## W_Ga point defect close to the interface of amorphous HfO2 on amorphous InGa3Zn2O8, 0.9 Å into the amorphous InGa3Zn2O8 from interface 2, at a site bonded to 4 O
HISS results
remark: one site in one model; a metastable level in HSE06; the glass itself may hold the carrier
Fermi level above the amorphous InGa3Zn2O8 VBM at which charge states +1 and 0 have equal formation energy: 3.78 eV